Crystal & Case & Theory & Remark & Result \\
\hline
hydroxylated (0001) surface of hexagonal La$_{2}$O$_{3}$ with 10.0 OH groups per nm² & N atom (in C4H13N2OZr; bonded to 2 C and Zr; accepting an H bond from O; one of 2 alike) of the adsorbed product of the step O-Zr(NMe2)3* + H2O → O-Zr(NMe2)2(OH)* + HNMe2 (earlier: Zr(NMe2)4 binds at O-H and loses NMe2 as HNMe2), coverage 0.83 per nm² & r2SCAN ΔSCF on r2SCAN+rVV10 geometries & not checked against measurements; one of several forms of this termination; the surface is metastable, as it has a lower form; the product may have lower forms & N 1s initial-state CLS (vs. N bonded to 2 C and Zr in gas-phase TDMAZr) -1.19 eV \\
β-Si3N4(0001) with 6.0 NH2 and 6.0 NH per nm² & N atom (in C4H12N2Sb; bonded to 2 C and Sb; one of 2 alike) of the adsorbed product of the step N-H* + Sb(NMe2)3 → N-Sb(NMe2)2* + HNMe2, coverage 0.67 per nm² & r2SCAN ΔSCF on r2SCAN+rVV10 geometries & not checked against measurements; the product may have lower forms & initial-state part of the N 1s shift (relative to N bonded to 2 C and Sb in gaseous Sb(NMe2)3) -0.30 eV \\